With PBE+D3(BJ), we obtain for AlBN2 [No. 44] an enthalpy of formation of -0.9 eV atom⁻¹.
With DFT-LDA, we obtain for ordered Hf0.5Zr0.5O2 [No. 65] (remark: doubtful: it includes the strain energy of another functional's geometry) an enthalpy of formation of -3.8 eV atom⁻¹.
Calculations on an isolated sheet of ordered W0.5Mo0.5O2 [No. 8] (1 layer) with DFT-LDA (remark: doubtful: it includes the strain energy of another functional's geometry) yield an enthalpy of formation of -2.3 eV atom⁻¹.
With DFT-LDA, we obtain for Sr2ZrRuO6 [No. 123] (remark: doubtful: it includes the strain energy of another functional's geometry) an enthalpy of formation of -2.9 eV atom⁻¹.
Calculations on In2GaSb3 [No. 9] with WC (remark: doubtful: it includes the strain energy of another functional's geometry) yield an enthalpy of formation of -0.1 eV atom⁻¹.
With DFT (PBEsol), we obtain for Ba2ZrTiO6 [P4/mmm] an enthalpy of formation of -3.3 eV atom⁻¹.
Calculations on Hf2Ni2Sn [No. 127] with MACE-MPA-0 (machine-learned potential) yield an enthalpy of formation of -0.6 eV atom⁻¹.
Calculations on PdAl2 [Fm-3m] with AM05 (remark: doubtful: it includes the strain energy of another functional's geometry) yield an enthalpy of formation of -0.5 eV atom⁻¹.